Simulation summary

Task: estimate the DFT (r2SCAN) result for ScTe₂ in Immm.
Answer: phonon-limited resistivity at 300 K 41.0 μΩ cm

Q: What does DFT (r2SCAN) give for Sr₂MgGe₂O₇ melilite?
A: The electron Frohlich coupling is 2.61, the electron polaron binding is 133 meV, the electron polaron mass is 0.72 m_e and the mean longitudinal polar phonon is 49 meV.

Q: What does r2SCAN+U and HSE06 give for Sr₂NbVO₆ in I4/m?
A: The highest polar longitudinal frequency is 780 cm-1.

Task: estimate the r2SCAN+U result for NiAl₂GeO₆ in R3.
Answer: mean on site force constant (Ni) 240 N/m, mean on site force constant (Al) 308 N/m, mean on site force constant (Ge) 457 N/m and mean on site force constant (O) 280 N/m

Q: What does DFT (r2SCAN) give for Cd₂SeS in I4̄2d?
A: The powder d is 19.1 pm/V, the largest d with pump and harmonic polarised alike is 26.1 pm/V and the Miller ratio is 0.153 pm/V.

Q: What does DFT (r2SCAN) give for TbNiC₂ in Amm2?
A: The superconducting temperature at other mu star without 4f moments (0.10) is 4.0 K and the superconducting temperature at other mu star without 4f moments (0.16) is 1.5 K.

Q: What does DFT (r2SCAN) give for Mg₃₁ZnO₃₂ in Pm3̄m (at 300 K)?
A: The cubic forces at classical thermal displacements percent of harmonic is 12 and the four phonon percent of heat carrying phonons scattering is 5.

Q: What does DFT (r2SCAN) give for Zn₂InTaN₄ in Pmn2₁ (at 300 K)?
A: The cubic forces at classical thermal displacements percent of harmonic is 16, the four phonon percent of heat carrying phonons scattering is 7 and the tunnelling percent of conductivity is 0.00.

Q: What does DFT (r2SCAN) give for WO₂(SeO₃) in Cc (remark: signs depend on the cell's orientation)?
A: The piezoelectric stress coefficient (e11) is 1.38 C/m², the piezoelectric stress coefficient (e12) is 0.37 C/m², the piezoelectric stress coefficient (e13) is 1.50 C/m², the piezoelectric stress coefficient (e15) is 0.17 C/m², the piezoelectric stress coefficient (e24) is 0.11 C/m² and the piezoelectric stress coefficient (e26) is 0.39 C/m².

Task: estimate the DFT (r2SCAN) result for Mg2ZnP2 in P3m1.
Answer: calculated least direct gap 1.89 eV

Task: estimate the DFT (r2SCAN) result for LiNbO3-type LiOsO3 in R3c (at 300 K).
Answer: frequency below which heat is carried (50%) 74 cm-1 and frequency below which heat is carried (90%) 163 cm-1

Q: What does hybrid DFT (HSE06) give for vlodavetsite (Ca₂Al(SO₄)₂ClF₂·4H₂O)?
A: The electronic permittivity is 2.30, the refractive index is 1.52, the birefringence is 0.056, the reflectance below the gap is 0.042 and the electronic polarisability is 22.4 Å³ per formula unit.

Q: What does DFT (r2SCAN) give for YAgW₂O₈ in C2/m (at 300 K)?
A: The cubic forces at classical thermal displacements percent of harmonic is 14, the four phonon percent of heat carrying phonons scattering is 16 and the tunnelling percent of conductivity is 26.

Task: estimate the r2SCAN+U result for NiGeF6 in R-3.
Answer: vibrational free energy (50 K) 61 meV/atom, vibrational free energy (100 K) 59 meV/atom, vibrational free energy (200 K) 50 meV/atom, vibrational free energy (298 K) 33 meV/atom, vibrational free energy (600 K) -57 meV/atom and vibrational free energy (1000 K) -233 meV/atom

Q: What does r2SCAN+U give for FeOF in P4₂/m (at 600 K)?
A: The lattice thermal conductivity (a) is 3.2 W/(m K), the lattice thermal conductivity (b) is 3.2 W/(m K) and the lattice thermal conductivity (c) is 5.6 W/(m K).

Task: estimate the r2SCAN and r2SCAN+rVV10 result for AgInGa₄Te₈ in C2.
Answer: electronic permittivity 9.65, ionic permittivity 2.82, refractive index 3.11, birefringence 0.044, reflectance below the gap 0.263 and electronic polarisability 78.4 Å³ per formula unit

Q: What does DFT (r2SCAN) give for SrYO(BO3) in Pnma (at 300 K)?
A: The cubic forces at classical thermal displacements percent of harmonic is 14, the four phonon percent of heat carrying phonons scattering is 14 and the tunnelling percent of conductivity is 10.

Q: What does r2SCAN+rVV10 give for K3GaS3 in P21/c?
A: The rms displacement along one axis at 0 K (K) is 0.070 Å, the rms displacement along one axis at 0 K (Ga) is 0.046 Å and the rms displacement along one axis at 0 K (S) is 0.062 Å.

Task: estimate the DFT (r2SCAN) result for BaSr₂TeO₆ in P2₁/c (remark: has imaginary modes).
Answer: most imaginary phonon frequency -75 cm-1, highest phonon frequency 695 cm-1 and highest longitudinal phonon frequency at gamma 695 cm-1

Task: estimate the DFT (r2SCAN) result for the Bi 4f core level of Ba3BiN in P63/mmc (reference: bismuth, in space group 166).
Answer: binding energy from the valence band top 155.67 eV, binding energy shift -1.33 eV, initial state part of the shift -1.58 eV and screening part of the shift 0.24 eV

Q: What does r2SCAN and r2SCAN+rVV10 give for SnGe₃Se₄ in Pm?
A: The refractive indices for light polarised (at θ = 53° from z and φ = 180° from x) is 3.573, the refractive indices for light polarised (at θ = 37° from z and φ = 0° from x) is 3.670 and the refractive indices for light polarised (along b) is 3.788.

Q: What does DFT (r2SCAN) give for GaTiSbO₆ in P4₂nm?
A: The highest phonon frequency is 805 cm-1, the mean phonon frequency is 400 cm-1, the Debye temperature of the mean phonon frequency is 767 K, the widest phonon gap is 0 cm-1, the zero point energy is 74.3 meV/atom and the isochoric specific heat at 298 K is 0.486 J/(g K).

Q: What does r2SCAN + SOC give for electron carriers in La₃Si₆N₁₁ in P4bm?
A: The Seebeck coefficient at 900 K (doping 1e+18 per cm³) is -790 μV/K, the Seebeck coefficient at 900 K (doping 1e+19 per cm³) is -592 μV/K, the Seebeck coefficient at 900 K (doping 1e+20 per cm³) is -393 μV/K and the Seebeck coefficient at 900 K (doping 1e+21 per cm³) is -193 μV/K.

Task: estimate the r2SCAN + SOC result for electron carriers in Li₂Ga₂GeS₆ in Fdd2.
Answer: highest power factor over relaxation time (300 K) 8.2 ×10¹⁰ W/(m K² s), highest power factor over relaxation time (600 K) 12 ×10¹⁰ W/(m K² s) and highest power factor over relaxation time (900 K) 12 ×10¹⁰ W/(m K² s)